First-principles data

## gaseous Se(iPr), name: isopropylselenium
binary-encounter-Bethe (BEB) theory on Hartree-Fock orbitals with an ωB97M-V threshold results
remark: not checked against measurements
electron-impact TICS at 10 eV: 0.287 Å²
electron-impact TICS at 12 eV: 0.926 Å²
electron-impact TICS at 15 eV: 2.24 Å²
electron-impact TICS at 20 eV: 4.95 Å²
electron-impact TICS at 30 eV: 8.76 Å²
electron-impact TICS at 50 eV: 11.7 Å²

## gaseous BBr3(thf), name: tribromo(tetrahydrofuran)boron
binary-encounter-Bethe (BEB) theory on Hartree-Fock orbitals with an ωB97M-V threshold results
remark: not checked against measurements
electron-impact TICS at 10 eV: 0.130 Å²
electron-impact TICS at 12 eV: 1.40 Å²
electron-impact TICS at 15 eV: 4.38 Å²
electron-impact TICS at 20 eV: 9.80 Å²
electron-impact TICS at 30 eV: 17.3 Å²
electron-impact TICS at 50 eV: 23.3 Å²

## gaseous Ti(OMe)4, name: tetramethoxotitanium
binary-encounter-Bethe (BEB) theory on Hartree-Fock orbitals with an ωB97M-V threshold results
remark: not checked against measurements; Hartree-Fock's electronic state may differ from DFT's
electron-impact TICS at 10 eV: 0.0416 Å²
electron-impact TICS at 12 eV: 0.452 Å²
electron-impact TICS at 15 eV: 1.96 Å²
electron-impact TICS at 20 eV: 5.61 Å²
electron-impact TICS at 30 eV: 12.1 Å²
electron-impact TICS at 50 eV: 18.1 Å²

## gaseous TaOF, name: fluorooxotantalum
binary-encounter-Bethe (BEB) theory on Hartree-Fock orbitals with an ωB97M-V threshold results
remark: not checked against measurements; Hartree-Fock's electronic state may differ from DFT's; spin-contaminated
electron-impact TICS at 10 eV: 0.399 Å²
electron-impact TICS at 12 eV: 0.860 Å²
electron-impact TICS at 15 eV: 1.54 Å²
electron-impact TICS at 20 eV: 2.85 Å²
electron-impact TICS at 30 eV: 4.77 Å²
electron-impact TICS at 50 eV: 6.32 Å²

## gaseous Hf(OMe)4, name: tetramethoxohafnium
binary-encounter-Bethe (BEB) theory on Hartree-Fock orbitals with an ωB97M-V threshold results
remark: not checked against measurements; Hartree-Fock's electronic state may differ from DFT's
electron-impact TICS at 10 eV: 0.0912 Å²
electron-impact TICS at 12 eV: 0.723 Å²
electron-impact TICS at 15 eV: 2.54 Å²
electron-impact TICS at 20 eV: 6.54 Å²
electron-impact TICS at 30 eV: 13.3 Å²
electron-impact TICS at 50 eV: 19.4 Å²

## gaseous Si(NH2)4, name: tetraaminosilane
binary-encounter-Bethe (BEB) theory on Hartree-Fock orbitals with an ωB97M-V threshold results
remark: not checked against measurements
electron-impact TICS at 10 eV: 0.226 Å²
electron-impact TICS at 12 eV: 0.855 Å²
electron-impact TICS at 15 eV: 2.12 Å²
electron-impact TICS at 20 eV: 4.73 Å²
electron-impact TICS at 30 eV: 8.82 Å²
electron-impact TICS at 50 eV: 12.4 Å²

## gaseous Si(O)Me, name: methyloxosilicon
binary-encounter-Bethe (BEB) theory on Hartree-Fock orbitals with an ωB97M-V threshold results
remark: not checked against measurements
electron-impact TICS at 10 eV: 0.101 Å²
electron-impact TICS at 12 eV: 0.295 Å²
electron-impact TICS at 15 eV: 0.948 Å²
electron-impact TICS at 20 eV: 2.50 Å²
electron-impact TICS at 30 eV: 4.84 Å²
electron-impact TICS at 50 eV: 6.80 Å²

## gaseous SbCl3(PH3), name: trichloro(phosphine)antimony
binary-encounter-Bethe (BEB) theory on Hartree-Fock orbitals with an ωB97M-V threshold results
remark: not checked against measurements
electron-impact TICS at 10 eV: 0.0297 Å²
electron-impact TICS at 12 eV: 0.476 Å²
electron-impact TICS at 15 eV: 2.56 Å²
electron-impact TICS at 20 eV: 7.21 Å²
electron-impact TICS at 30 eV: 13.1 Å²
electron-impact TICS at 50 eV: 17.4 Å²